DFT results

PET-MAD-S 1.6 (machine-learned potential) gives Ga3BP4 (space group Pmm2, No. 25) a ΘD (elastic) of 510.6 K.

DD-RSH-CAM gives aluminum gallium arsenide (Al2GaAs3) (space group R3, No. 146) a computed band-gap energy of 2.0 eV.

M06-SX predicts that scandium molybdenum nitride (ScMoN3) (space group Cmcm, No. 63) has a computed band-gap energy of 1.7 eV.

PET-MAD-S 1.6 (machine-learned potential) gives Hg4SSe3 (space group P-4m2, No. 115) an isotropic shear modulus μ (Hill approximation) of 12.43 GPa, a polycrystalline Young's modulus (Hill) of 34.31 GPa, a single-crystal elastic constant C11 of 69.00 GPa, a single-crystal elastic constant C12 of 30.17 GPa, a single-crystal elastic constant C13 of 43.98 GPa and a single-crystal elastic constant C33 of 55.49 GPa.